We ran rev-vdW-DF2//r2SCAN+rVV10 on the reaction O-H* + Mo(cht)(CO)3 → O-Mo(CO)3(cht·H)* (Mo(cht)(CO)3 = tricarbonyl(cycloheptatriene)molybdenum) on amorphous HfO2 with 6.7 OH per nm² (1.19 nm² cell) (remark: r2SCAN+rVV10 missed its lab check on barriers; a higher saddle may lie on the way; a lower path may exist; one patch of a glass that a learned potential made) and found that its activation energy from the adsorbed state is 1.67 eV and its ΔE‡ relative to the separated reactants is 0.68 eV. When the reaction Cu(dmap)2 → C10H23CuN2O2* + H* (by C-H scission; Cu(dmap)2 = bis(1-dimethylamino-2-propoxo)copper) on clean (111) facet of Cu (cell footprint 1.48 nm², gas pressure set to 10 Pa) is calculated with transition-state theory on r2SCAN+rVV10 (remark: this method missed its lab check on sticking probabilities; a lower, reacted state exists; assumes that the H is carried off; with estimated vibrations), the log10(r_net / s⁻¹) per site at 150 °C, competing reactions neglected is 0.6, the log10(r_net / s⁻¹) per site at 250 °C, competing reactions neglected is 2.9, the log10(r_net / s⁻¹) per site at 350 °C, competing reactions neglected is 4.0 and the log10(r_net / s⁻¹) per site at 450 °C, competing reactions neglected is 4.1.